Computed values

Calculations on an O atom (of a hydroxyl; neighbours Ga at 2.02 Å (which has 6 O), In at 2.23 Å (5 O), In at 2.48 Å (5 O); H at 0.981 Å; 0.98 Å from the defect) at interstitial H (charge +1; as a hydroxyl; nearest metals In at 2.3 Å, Ga at 2.4 Å, In at 2.5 Å, Ga at 2.6 Å and Ga at 2.9 Å) in InGaZnO4 in the amorphous state with HSE06 ΔSCF on r²SCAN geometries (remark: a learned potential made the glass; without the cell's charged background, about 0.2 eV higher per unit of positive charge) yield an O 1s BE shift vs. mean O BE of the defect-free film of 1.31 eV.